Calculated properties

compound & symmetry & case & theory & theoretical electronic gap between occupied and empty levels [eV] \\
\hline
Sn$_{5}$Ge$_{7}$ & P3m1 & V$_{\mathrm{Ge}}^{0}$ defect (site 2 of 7), cell size N$_{atoms}$ = 36 & GGA-PBEsol & 0.000 \\